When neutral V_In in ordered In0.5Al0.5N [I-42d] (32-atom cell, from the pure elements) is calculated with DFT (PBE), the energy of formation is 5.24 eV. We ran DFT (PBE) on a (111)-oriented slab of YIn3 (about 10 Å thick, with Mg for the outermost In) (remark: doubtful) and found that its electronic density of states near the Fermi level (within about 0.2 eV) is 0.786 states/eV per atom.